{"compound": "solid Ga(C14H26N3)(Me)2 (C14H26N3 has SMILES CC(C)(C)NCc1ccc(CNC(C)(C)C)[n-]1)", "system": "molecular solid in P1̄, primitive cell of 2 formula units, assumed to pack like the corresponding aluminum compound", "method": "PBE0-D4//rev-vdW-DF2", "remark": "the same calculation in rev-vdW-DF2 missed its lab check on differences between like compounds", "energy of sublimation in the static-lattice approximation [kJ/mol]": 125.5, "approximate solid-to-gas enthalpy change at 298 K (static energy change − 2RT) [kJ/mol]": 120.5, "D4 dispersion contribution to the static sublimation energy [kJ/mol]": 121.8}
{"compound": "CdCl₂(s) → CdCl₂(g)", "system": "layered structure, space group R-3m, 1 formula unit per primitive cell", "method": "rev-vdW-DF2", "remark": "this method missed its lab check on differences between like compounds; this functional's sublimation energies depend on the pseudopotentials", "energy of sublimation in the static-lattice approximation [kJ/mol]": 161.9, "solid-to-gas enthalpy change at 298 K [kJ/mol]": 158.5}
{"compound": "solid In(C4H10NO)(Me)2 (C4H10NO has SMILES CNCCC[O-])", "system": "molecular crystal, space group P21, 2 formula units per primitive cell, hypothetical packing copied from the Ga analogue", "method": "r²SCAN+rVV10//rev-vdW-DF2", "remark": "the same calculation in rev-vdW-DF2 missed its lab check on differences between like compounds; the real compound may be bridged, and far less volatile", "energy of sublimation in the static-lattice approximation [kJ/mol]": 127.7, "solid-to-gas enthalpy change at 298 K [kJ/mol]": 121.4}
{"compound": "solid Ru(C5H4Me)(CO)2I", "system": "molecular crystal, space group P-1, 2 formula units per primitive cell", "method": "rev-vdW-DF2", "remark": "this method missed its lab check on differences between like compounds; this functional's sublimation energies depend on the pseudopotentials", "energy of sublimation in the static-lattice approximation [kJ/mol]": 104.7, "solid-to-gas enthalpy change at 298 K [kJ/mol]": 99.8, "static sublimation energy without molecular relaxation [kJ/mol]": 107.9, "conformational energy change from the in-crystal to the relaxed gas-phase geometry [kJ/mol]": -3.2}
{"compound": "SnCl₂(s) → SnCl₂(g)", "system": "chain structure, space group Pnma, 4 formula units per primitive cell", "method": "r²SCAN-D4//rev-vdW-DF2", "remark": "the same calculation in rev-vdW-DF2 missed its lab check on differences between like compounds", "energy of sublimation in the static-lattice approximation [kJ/mol]": 126.1, "solid-to-gas enthalpy change at 298 K [kJ/mol]": 121.5, "D4 dispersion contribution to the static sublimation energy [kJ/mol]": 27.6}
{"compound": "the sublimation 1/2 Zn2(C5H15N2Si)2(Et)2(s) → ZnC7H20N2Si(g) (C5H15N2Si has SMILES CN(C)[N-][Si](C)(C)C)", "system": "molecular crystal, space group P-1, 1 formula unit per primitive cell, an ordered model of a disordered crystal", "method": "rev-vdW-DF2", "remark": "this method missed its lab check on differences between like compounds; this functional's sublimation energies depend on the pseudopotentials", "energy of sublimation in the static-lattice approximation [kJ/mol]": 103.9, "approximate solid-to-gas enthalpy change at 298 K (static energy change − 2RT) [kJ/mol]": 98.9}
{"compound": "solid Ca(tmeda)(C2H12B2N)2 (C2H12B2N has SMILES [BH3-][N+]([BH3-])(C)C)", "system": "molecular crystal, SG P21/c, 4 f.u./primitive cell", "method": "rev-vdW-DF2", "remark": "this method missed its lab check on differences between like compounds; this functional's sublimation energies depend on the pseudopotentials", "energy of sublimation in the static-lattice approximation [kJ/mol]": 132.0, "approximate solid-to-gas enthalpy change at 298 K (static energy change − 2RT) [kJ/mol]": 127.0, "static sublimation energy without molecular relaxation [kJ/mol]": 137.0, "conformational energy change from the in-crystal to the relaxed gas-phase geometry [kJ/mol]": -5.0}
{"compound": "solid Ni(C6H14NO)2 (C6H14NO has SMILES CN(C)C(C)(C)C[O-])", "system": "Pbca molecular crystal, 4 f.u. per primitive cell", "method": "PBE0-D4//rev-vdW-DF2", "remark": "the same calculation in rev-vdW-DF2 missed its lab check on differences between like compounds", "energy of sublimation in the static-lattice approximation [kJ/mol]": 109.9, "solid-to-gas enthalpy change at 298 K [kJ/mol]": 105.0, "D4 dispersion contribution to the static sublimation energy [kJ/mol]": 115.6}